Simulation summary

Compound, Symmetry, Functional, Volume [Å³/atom]
alpha-NaFeO2-type SrHfN2, R-3m, AM05, 14.1
SnC₃Si, "R3m, rhombohedral", LDA, 11.5